DFT results

3-atom Ru cluster on β-Si3N4(10-10) with 4.5 NH2 and 4.5 NH per nm² / r²SCAN+rVV10 (remark: this method missed its lab check; reactions weren't searched for, so a lower one may exist) / relative energy of the surface-bond-cleaving geometry versus the lowest-lying intact geometry -1.20 eV